Simulation summary

We ran r2SCAN on Nb-site Ta in NbRh2Pt (P4/mmm, #123) (substituted fraction x = 1/8) and found that its cell length a is 3.930 angstrom, its lattice parameter c is 3.836 angstrom, its mean distance between the dopant and its 12 nearest neighbours is 2.755 angstrom and its per-atom volume change ΔV/V0 is -0.029 %. When Co-site Fe in double perovskite Ba2CoReO6 (substituted fraction x = 1/4) is calculated with r2SCAN (remark: not the ground state; doubtful), the total spin moment per cell is 9 μ_B and the maximum local spin moment is 3.858 μ_B. We ran LDA on VCoNi2 (P4/mmm, #123) and found that its computed band gap is 0.00 eV. We ran HSE06 on the neutral C vacancy (site 2 of 3) in Hf3Ta2C5 (C2/m, #12) (30 atoms per supercell, pure elements as reference) (remark: doubtful: it includes the strain energy of another functional's geometry) and found that its defect formation enthalpy ΔHf is 0.85 eV.